Computed values

[HSEsol] tin telluride SnTe (space group R-3m), 2D sheet, 1-layer: EA = 3.89 eV; vs experiment: SnTe (cubic, Fm-3m): electron affinity 4.5 eV (298 K)
[PBE] GeNi2Si(010) surface (space group Pmc2_1), t_film = 5.6 Å: N(E) within ~0.2 eV of E_F = 0.654 states/eV per atom
[HSE06] yttrium scandium nitride YScN2 (space group P4/nmm), (100) surface plane, t_film = 8.4 Å: VBM depth below vacuum = 3.23 eV
[r2SCAN] CuLaOS (space group P4/nmm): heat of formation = -2.31 eV/atom
[SCAN] GeCSi6 (space group Cm) (remark: doubtful: it includes the strain energy of another functional's geometry): E_mix (ref. GeSi3 and CSi3, both C2/m) = -7.640 meV per atom
[r²SCAN+D3(BJ)] GeS6Se2Sn3 (space group P1): average volume per atom = 27.3 Å³ per atom
[HSE06@PBE] indium gallium aluminum antimonide InGa2Al2Sb5 (space group Cm): computed energy gap = 0.77 eV
[LDA] Cl3Li2Mo6P3 (space group Pm), 2D sheet, 1-layer (remark: doubtful): EA = 4.08 eV
[r2SCAN] tungsten molybdenum telluride WMoTe4, As dopant on a Te site (As_Te) (site 4 of 4) in a sheet, with 12.5% arsenic: E_vac − E_F = 4.43 eV
[LDA] Fe2CoNi intermetallic (space group Cm), (010) surface plane, t_film = 6.3 Å: E_vac − E_F = 4.26 eV
[PBE] VWC (space group Pmn21), (100) surface, 7.4 Å film: surface energy = 3.45 J/m^2
[GFN1-xTB (tight binding)] Al4GaP4Sb (space group Cm): Γ-point frequency of the computational cell's topmost phonon branch = 427.8 cm-1, E_mix (ref. Ga5P4Sb and Al5P4Sb, both Imm2) = -28.46 meV per atom
[AM05] GeSi2(001) surface (space group C2/c), 12.9 Å slab, dangling bonds saturated with H: EA = 3.59 eV
[PBE] zirconium tin oxide ZrSnO4 (space group I4_1/a): density = 6.436 g/cc, nearest-neighbor distance averaged over all atoms = 2.027 Å, a = 5.129 Å, c-axis length = 10.75 Å, average distance from Sn to its 4 nearest neighbors = 2.004 Å, average distance from Zr to its 4 nearest neighbors = 2.141 Å
[PBE] B2 MnPd (space group Pm-3m): N(E) within ~0.4 eV of E_F = 0.555 states/eV per atom, spin polarisation near the Fermi level = -44.66 %, largest local spin magnetic moment μ_spin = 3.843 μ_B; vs experiment: MnPd (P4/mmm): ordered moment 4.4 μB (for Mn, neutron diffraction)
[PBE] MgZn intermetallic (space group P6_3/mmc), Al dopant on a Zn site (Al_Zn), with 16.7% aluminum: a = 5.340 Å, c-axis length = 9.002 Å, ⟨d⟩ from the doped site to its 6 NNs = 2.723 Å, change in average atomic volume = 1.786 %
[PET-OMat-S (machine-learned potential)] Zr2RuFeSe2 (space group R3m) (remark: without LO-TO splitting): ω_max(Γ) = 256 cm-1
[PBEsol] LuCu5 intermetallic (space group I-4m2), neutral Lu-on-Cu antisite (Lu_Cu) (6-fold site), biaxially strained by -2% in the (001) plane, supercell of 24 atoms, copper-rich: E_form = 2.74 eV
[r2SCAN] Ag, (0001) slab, ≈7 Å thick, Ag → Cu substitution at the outermost Ag sites: N(E) within ~0.2 eV of E_F = 0.342 states/eV per atom
[PBEsol] GeO4Si (space group C222_1): ε_s = 4.8
[LDA] Ag3AsCa3P2 (space group P-62m): average volume per atom = 18.9 Å³ per atom
[PBEsol] Cs4ZnHgCl8 (space group Pm): heat of formation = -1.63 eV/atom
[PBEsol] rock-salt CsF, Ba dopant on a Cs site (Ba_Cs), 1-in-16 replacement: computed width of the largest electronic gap close to E_F = 5.111 eV, computed energy gap between occupied and unoccupied states = 0.000 eV; vs experiment: undoped CsF (rocksalt, Fm-3m): band gap 9.9 eV
[PET-OMat-S (machine-learned potential)] CuPt-ordered AsIn2P: average volume per atom = 28.0 Å³ per atom